With PET-OMat-S (machine-learned potential), we obtain for ZnAlSbTe (space group R3m, #160) (ε_[1-100] = -1%, uniaxial) an energy relative to the unstrained cell of 0.568 meV/atom and a uniaxial stress, positive in tension of -0.630 GPa.
With DFT-HSE06, we obtain for AgCuAl3 (space group I4mm) a formation energy of -0.05 eV per atom.
Calculations on V4NiZn (space group P4/mmm, #123) with DFT (LDA) yield a density of states within about 0.4 eV of the Fermi level of 0.955 states/eV per atom.
With DFT-r2SCAN, we obtain for Pd3AgCu2 (space group P-3m1, #164) (shear strain of +3.6% between the [11-20] and [0001] directions) a density of states within about 0.2 eV of the Fermi level of 0.446 states/eV per atom, an energy relative to the unstrained cell of 2.546 meV/atom and a shear stress of 1.647 GPa.